Formula & Space group & System & Theory & Result \\
\hline
Heusler MnNi$_2$Sb & Fm-3m & neutral Va$_\text{Sb}$ defect, 32-atom cell & r2SCAN meta-GGA & electronic DOS in a window of about ±0.4 eV centered on the Fermi energy 0.519 states/eV per atom; spin polarization near E$_F$ -16.70 %; maximum atom-resolved spin moment 4.005 μB \\
TaNbSi$_2$P$_2$ & P4mm & neutral Va$_\text{Ta}$ defect, 24-atom cell & DFT-LDA & electronic DOS in a window of about ±0.4 eV centered on the Fermi energy 0.259 states/eV per atom \\
Ti$_5$NbCN$_5$ & P3m1 & neutral C$_\text{i}$ defect, 48-atom cell & DFT (PBEsol) & electronic DOS in a window of about ±0.4 eV centered on the Fermi energy 0.374 states/eV per atom \\
VPt$_3$ & Pm-3m & As$_\text{V}$ defect, 12.5% As & r2SCAN meta-GGA & electronic DOS in a window of about ±0.4 eV centered on the Fermi energy 0.892 states/eV per atom; spin polarization near E$_F$ 51.34 %; total spin magnetic moment of the cell 10.21 μB; maximum atom-resolved spin moment 1.795 μB \\
YPo & Fm-3m & Bi$_\text{Po}$ defect, 12.5% Bi & r2SCAN meta-GGA & electronic DOS in a window of about ±0.4 eV centered on the Fermi energy 0.609 states/eV per atom \\
TaMoS$_3$Te & P2/m & W$_\text{Mo}$ defect, 1 in 4 & rVV10 & electronic DOS in a window of about ±0.4 eV centered on the Fermi energy 0.504 states/eV per atom \\
Nb$_3$WSeTe$_7$ & Cm & neutral Va$_\text{Te}$ defect (site 3 of 7), 36-atom cell & HSE06 hybrid DFT & electronic DOS in a window of about ±0.4 eV centered on the Fermi energy 0.609 states/eV per atom \\
Ca$_2$BiSb & R3m & - & HSE12s & electronic DOS in a window of about ±0.4 eV centered on the Fermi energy 0.096 states/eV per atom \\